bare monoclinic HfO2(-111), surface Hf atom (bonded to 6 O, and to S of the adsorbate; 1.1 Å below the adsorbate-free surface's top heavy atom) beside intact adsorbed MeSH, coverage 0.76 per nm² | r2SCAN on r2SCAN+rVV10 geometries (remark: at best metastable, as a reacted form is lower) | Bader charge on Hf in the ground state 2.62 e | final-state Bader charge of Hf, including the core-hole charge 2.71 e
hafnium zirconium oxide (HfZrO4) [Pc], W on the Hf site next to Al on the Zr site (WHf–AlZr), polar orthorhombic phase, Hf and Zr in alternate (001) planes, charge +1 | DFT (r2SCAN) | net atomic charge from Bader analysis for one Hf atom 3.1 Å from the center of the defect 2.66 e | net atomic charge from Bader analysis for one Zr atom 3.1 Å from the center of the defect 2.68 e | net atomic charge from Bader analysis for one O atom 3.2 Å from the center of the defect -1.29 e | net atomic charge from Bader analysis for one O atom 3.3 Å from the center of the defect -1.39 e | net atomic charge from Bader analysis for one O atom 3.7 Å from the center of the defect -1.41 e | net atomic charge from Bader analysis for one O atom 3.8 Å from the center of the defect -1.23 e
orthorhombic Hf0.5Zr0.5O2 between W(001) electrodes, Hf atom (bonded to 3 O at 2.03 to 2.10 Å, 2 W at 3.12 to 3.29 Å and 1 Hf at 3.39 Å; 2.3 Å from the defect's centre; 2.1 Å into the orthorhombic Hf0.5Zr0.5O2 from the electrode's outer plane that the polarization points towards) at an O vacancy (4.1 Å into the orthorhombic Hf0.5Zr0.5O2 from the electrode's outer plane that the polarization points towards) in a stack | DFT (r2SCAN) (remark: one small model of the interface) | Bader charge on Hf in the ground state 1.84 e | number of screening electrons drawn onto the core-hole atom in states within roughly 1 eV of the Fermi energy 0.11
OH/H-terminated Si(100)-(2×1) (one of each per dimer, all OH on the same side of the dimer row), Hf atom (bonded to 4 N, and to O of the surface) of intact adsorbed Hf(NEtMe)4, coverage 0.42 per nm² | r2SCAN on r2SCAN+rVV10 geometries (remark: the surface is metastable, as it has a lower form; at best metastable, as a reacted form is lower) | Bader charge on Hf in the ground state 2.37 e | final-state Bader charge of Hf, including the core-hole charge 2.36 e | core-hole-induced increase in the adsorbate's Bader electron count (overestimates CT) 0.14